| Compound | Case | Functional | Remark | Result |
|---|---|---|---|---|
| α-cristobalite SiO2(101) with 4.9 single silanols per nm² | reaction O-Ti(C5Me5)(OMe)2* + H2O → O-Ti(C5Me5)(OH)(OMe)* + MeOH (co-reactant's ligand exchange; following O-H* + Ti(C5Me5)(OMe)3 → O-Ti(C5Me5)(OMe)2* + MeOH; the grafted Ti is bonded to one O of the surface), 1.63 nm² cell | r2SCAN+rVV10 | this method missed its lab check on barriers | E(TS) − E(adsorbed reactants) 0.70 eV; E(TS) − E(separated reactants) -0.06 eV; reverse barrier from the adsorbed products 0.06 eV; overall energy barrier including desorption (largest rise from any state to a subsequent one) 0.93 eV |
| HfF4(100) | ligand transfer F* + SiI4 → I* + SiFI3, which hands I to a top Hf atom (originally bonded to 6 F), simulation cell with a 1.52 nm² cross-section parallel to the surface | RPBE//r2SCAN+rVV10 | r2SCAN+rVV10 missed its lab check on barriers | forward activation barrier starting from the adsorbed reactant 1.47 eV; energy of the TS referenced to the separated reactants 1.97 eV; reverse barrier from the adsorbed products 1.11 eV |
| otherwise H-covered Ge(001) with a (2×1) reconstruction | reaction GeH2* → Ge* + H2(g) (elimination from an adsorbed fragment; the group's H leaves with one of its own H atoms) bridging neighbouring atoms of two dimers in one row (Ge and Ge), cell cross-section 2.56 nm² parallel to the surface | RPBE//r2SCAN+rVV10 | not checked against measurements | activation energy 1.47 eV; reverse barrier from the adsorbed products 1.19 eV |
| H-covered 2×2 InP(001) surface | reaction In(CH3)3(g) + H* → In(CH3)2* + CH4(g) (exchange with a surface group; the molecule's C atom bonds to the surface group's H atom, and the rest of the molecule stays on the surface) at a surface P atom, one H atom per surface dimer, 1.39 nm² supercell | rev-vdW-DF2//r2SCAN+rVV10 | not checked against measurements | surface reaction barrier from the adsorbed reactant, E_act 0.79 eV; apparent barrier referenced to separated reactants -0.06 eV; reverse barrier from the adsorbed products 1.70 eV |
| diamond(001)-2×1, otherwise covered with H | reaction Br* + H* → HBr(g) (recombinative desorption) at the two atoms of one dimer (C-Br and C-H), cell cross-section 1.01 nm² parallel to the surface | rev-vdW-DF2//r2SCAN+rVV10 | r2SCAN+rVV10 missed its lab check on barriers; a higher saddle may lie on the way; a lower path may exist; the products lie above the transition state; the saddle covers only part of the step; the saddle may be that of another motion; the surface rearranged as it relaxed | activation energy 2.70 eV; overall energy barrier including desorption (largest rise from any state to a later one) 3.06 eV |
| (0001)-oriented 4H-SiC in which every outermost silicon atom carries one hydrogen atom | etch step (*C)3Si• + HCl(g) → (*C)3SiCl + H(g) (the dangling bond taking Cl from HCl), computational cell spanning 0.98 nm² in the surface plane | HSE06-D3(BJ)//r2SCAN+rVV10 | this method missed its lab check on barriers; on the hexagonally stacked one of this polytype's two terraces; semilocal DFT tends to lower or remove radicals' barriers | E(TS) − E(adsorbed reactants) 0.38 eV; ΔE‡ measured from the separated reactants 0.21 eV; reverse barrier from the adsorbed products 0.63 eV; overall energy barrier (largest increase from any state to a subsequent one, including desorption) 0.38 eV |
| otherwise clean InN(10-10) | reaction In(CH3)2* + H* → InCH3* + CH4(g) (elimination from an adsorbed fragment; the group's CH3 leaves with the other site's H) at two bonded surface atoms (In-H and N-In(CH3)2), 1.61 nm² cell | RPBE//r2SCAN+rVV10 | not checked against measurements; a lower path may exist; the surface rearranged as it relaxed | activation barrier relative to the start of the reaction pathway 1.35 eV; reverse barrier from the adsorbed products 1.83 eV |
| Si(111), with one H on each top Si atom | reaction Si-H* + Ta(NMe2)5 → Si-Ta(NMe2)4* + HNMe2 (ligand exchange on a hydrogen-ended surface), 1.15 nm² cell | RPBE//r2SCAN+rVV10 | not checked against measurements; a higher saddle may lie on the way | E(TS) − E(adsorbed reactants) 1.88 eV; E(TS) − E(separated reactants) 2.34 eV; E_a,rev, largest minimum-to-saddle rise 0.83 eV; overall energy barrier including desorption (largest rise from any state to a subsequent one) 2.34 eV |